First-principles data

| Compound | Space group | Functional | γ_surf [J/m^2] |
|---|---|---|---|
| BiSc2ZrS2 (01-12) | #164 | DFT-r2SCAN | 0.50 |